According to r2SCAN+U+rVV10, Mg2MnSnO6 (space group R3, rhombohedral) has an E_form of -2.38 eV per atom.

According to DFT (r2SCAN), PtSi3 (space group R-3m, rhombohedral) has an E_form of -0.29 eV per atom.